First-principles data

When monoclinic Hf1 Nb1 Si2 Ta1 W1 (No. 8) is calculated with r²SCAN+D3(BJ)-ATM, the volume is 16.1 Å³ per atom. When orthorhombic Ag1 Se2 Y1 (No. 19) is calculated with DFT (PBEsol), the volume is 23.7 Å³ per atom.